## VNi (Pnma), Ta_{V} (10-fold site), 1/16 substitution
PBEsol results
energy of substitution: 0.0 eV

## platinum(II) sulfide (PtS) (P42/m), Ir_{Pt} (site 1 of 3), 1/16 substitution
HSE06 results
energy of substitution: 1.4 eV

## Ta3Nb5P8 (Amm2), Ti_{Nb} (site 3 of 4), 1/10 substitution
r²SCAN results
energy of substitution: -0.1 eV

## Pt3AgCu8 (Pmmm), Cd_{Cu} (site 4 of 5), 1/32 substitution
optPBE-vdW results
remark: doubtful: it includes the strain energy of another functional's geometry
energy of substitution: 0.0 eV

## PtNi3Al4 (I4/mmm), Sn_{Al}, 1/16 substitution
vdW-DF2 results
remark: doubtful: it includes the strain energy of another functional's geometry
energy of substitution: 2.4 eV

## LaAuCu4 (F-43m), Ag_{Au}, 1/4 substitution
r²SCAN results
energy of substitution: 0.7 eV

## InGa4As2Sb3 (R3m), P_{Sb} (site 3 of 3), 1/9 substitution
r²SCAN results
energy of substitution: -0.3 eV

## Cd6ZnS4Se3 (R3m), As substituting for S (site 3 of 4), 1 in 12
vdW-DF3-opt1 results
energy of substitution: 2.4 eV

## kesterite Cu2ZnGeTe4, W_{Cu} (site 2 of 2), 1/8 substitution
SCAN+rVV10 results
remark: doubtful: it includes the strain energy of another functional's geometry
energy of substitution: 3.4 eV

## β-cadmium oxalate, Ge_{C}, 1/8 substitution
PET-OMat-S+D3(BJ) (machine-learned potential) results
energy of substitution: 0.9 eV

## FeGa (R-3m), Cu_{Fe} (site 1 of 3), 1/13 substitution
HSE06 results
energy of substitution: 0.9 eV

## Ti4Ta3NbC8 (P-1), B_{C} (site 4 of 4), 1/16 substitution
PET-MAD-S 1.6 (machine-learned potential) results
energy of substitution: 0.5 eV

## Ca2Pd3Zn (R-3m), Zr_{Ca}, 1/8 substitution
r²SCAN results
energy of substitution: 1.1 eV

## chalcopyrite ZnSnAs2 (I-42d), Hf substituting for Sn, 1 in 8
MACE-MPA-0+D3(BJ) (machine-learned potential) results
energy of substitution: 0.2 eV

## LaAuS2 (Pc), Se_{S} (next to 2 Au), 1/16 substitution
PBEsol results
energy of substitution: 0.4 eV

## Mg3Au2In (Pmc21), Zn_{In}, 1/4 substitution
PET-OMat-S (machine-learned potential) results
energy of substitution: 0.1 eV